Within DFT-r2SCAN, orthorhombic Y-Fe-Al compound YFeAl3 (Pnma) is found to have a maximum spin moment within an atomic sphere of 1.99 μ_B and an energy change from the most favourable altermagnetic order to the most favourable competing order of -75 meV per magnetic atom.
Ag3Te2 (P4mm) was studied in r²SCAN+rVV10, where its unscreened plasma frequency equals 3.42 eV, its rms band velocity at the Fermi level equals 5.11 ×10⁵ m/s, its figure of merit ρ0λ equals 23.0 ×10⁻¹⁶ Ω m², its smallest principal plasma frequency equals 2.81 eV, its maximum plasma frequency equals 3.69 eV and its best-axis ρλ equals 20.8 ×10⁻¹⁶ Ω m².
La5RuSn3 (P63/mcm) was studied in DFT-r2SCAN, where its optical reflectivity R at 450 nm equals 50 %, its optical reflectivity R at 550 nm equals 49 %, its optical reflectivity R at 633 nm equals 49 % and its optical reflectivity R at 650 nm equals 49 %.
tetragonal titanium ruthenium silicide TiRu5Si4 (P4/mmm) was studied in DFT-r2SCAN, where its cell volume per atom equals 12.8 A^3/atom.
rhombohedral Ag-In-Ga compound Ag2InGa3 (R-3m) was studied in DFT-r2SCAN, where its formation energy from the elements equals 0.10 eV per atom.
Within DFT-r2SCAN, rhombohedral Au-In-Ga compound AuInGa2 (R3m) is found to have an electric field gradient Vzz at In of -2.49 ×10²¹ V/m², a ηQ(In) of 0.00, an abs(CQ) for In of 46.4 MHz and a position of the highest-frequency peak in the indium NQR spectrum of 7.74 MHz.
orthorhombic AgO3P (Pnma) was studied in DFT-r2SCAN, where its shortest P–O distance equals 1.49 Å and its shortest Ag–O distance equals 2.18 Å.
Within DFT-r2SCAN, orthorhombic Zr-Ir-Al compound Zr2Ir5Al (Pbam) is found to have an absorptive part ε2 of the interband dielectric function averaged from 800 to 2500 nm of 35.
Within r²SCAN+rVV10, monoclinic C2H7NO3S (P21/c) is found to have an incompressibility of 23 GPa.
orthorhombic platinum rhodium antimonide Pt2RhSb (Cmmm) was studied in DFT-r2SCAN, where its electric field gradient Vzz at Rh equals 7.39 ×10²¹ V/m², its ηQ(Rh) equals 0.98, its electric field gradient Vzz at Sb equals -12.3 ×10²¹ V/m², its ηQ(Sb) equals 0.23, its abs(CQ) for Sb equals 162 MHz and its position of the highest-frequency peak in the antimony NQR spectrum equals 48.1 MHz.
cubic strontium iron hydride Sr2FeH6 (Fm-3m) was studied in r²SCAN+SOC, where its depth of the split-off band below the valence-band maximum equals 0.050 eV, its valence-band spin-splitting energy equals 0.00 meV, its linear spin-splitting coefficient for holes equals 0.00 eV Å, its spin-orbit-induced spin splitting in the conduction band equals 0.00 meV and its spin-splitting parameter α of the conduction band equals 0.00 eV Å.
Within DFT-r2SCAN, BaLa2Si6 (P6/mmm) is found to have an elastic constant C11 of 90.7 GPa, an elastic constant C12 of 74.0 GPa, an elastic constant C13 of 45.4 GPa, an elastic constant C33 of 121 GPa and an elastic constant C44 of 58.1 GPa.